* CdPt$_2$Ca$_2$ (#71), (010) surface plane, thickness t = 5.8 Å: r²SCAN DOS within ~0.2 eV of E$_F$ 0.337 states/eV per atom
* BaMg2Sn2 (P4/nmm), (100) surface, 9.7 Å film: DFT-LDA DOS within ~0.2 eV of E$_F$ 0.323 states/eV per atom
* LaIr2Al2 (P4/nmm), (100) surface, 6.4 Å film: GGA-PBEsol DOS within ~0.2 eV of E$_F$ 0.589 states/eV per atom
* Nb2Pt, (101) film, about 12 Å thick, with V for the outermost Nb: HSE DOS within ~0.2 eV of E$_F$ 0.617 states/eV per atom, spin polarization near E$_F$ 2.83 %, maximum local spin moment 2.401 Bohr magnetons
* Sn$_2$Ag$_5$Pd (#156): DFT-LDA DOS within ~0.2 eV of E$_F$ 0.324 states/eV per atom
* Ti$_3$NSe (#63), (110) surface plane, thickness t = 9.2 Å: mBEEF DOS within ~0.2 eV of E$_F$ 0.558 states/eV per atom
* SrCuZnGe2 (P4/nmm): r²SCAN+SOC (remark: doubtful) DOS within ~0.2 eV of E$_F$ 0.291 states/eV per atom
* CsKPt2O4 (Amm2), (010) surface, 7.6 Å film: GGA-PBEsol DOS within ~0.2 eV of E$_F$ 0.535 states/eV per atom
* Hf$_2$ScSi$_2$ (#127), (100) surface plane, thickness t = 3.5 Å: r²SCAN DOS within ~0.2 eV of E$_F$ 1.217 states/eV per atom
* TiTaMo3 (Fmm2), (010) surface, 4.5 Å film: N12 DOS within ~0.2 eV of E$_F$ 1.115 states/eV per atom
* RuCr$_4$, (100)-oriented film, t$_{film}$ ≈ 10 Å, surface ∥ parent {210}_cubic: BEEF-vdW DOS within ~0.2 eV of E$_F$ 1.083 states/eV per atom
* CoIrNb (#194), (10$\bar{1}$0) surface plane, thickness t = 10.9 Å: r²SCAN DOS within ~0.2 eV of E$_F$ 0.703 states/eV per atom
* HfTi2Sb, (001) film, about 8 Å thick (on the ordered crystal's own axes), with Ta for the outermost Ti: HSE DOS within ~0.2 eV of E$_F$ 0.630 states/eV per atom
* Ti2Ag5 (I4/mmm), (110) surface, 10.2 Å film: r²SCAN+rVV10 DOS within ~0.2 eV of E$_F$ 0.667 states/eV per atom
* InRh$_2$Ba (#166), (10$\bar{1}$0) surface plane, thickness t = 6.7 Å: DFT-LDA DOS within ~0.2 eV of E$_F$ 0.979 states/eV per atom
* Ir$_3$Ge (#140), (101) surface plane, thickness t = 8.8 Å: optB86b-vdW DOS within ~0.2 eV of E$_F$ 0.861 states/eV per atom